Computed values

| Compound | Space group | Method | Result |
|---|---|---|---|
| 0.96 µm layer of doped (1 × 10¹⁵/cm³) Al2AsSb | - | diode avalanche simulation with ionisation coefficients from HSE06-matched PBE bands and PBE phonons | V_BR 39.1 V |
| TlSbF8 | P-1, No. 2 | r2SCAN+rVV10 | magnetic moment 0.00 μB per atom |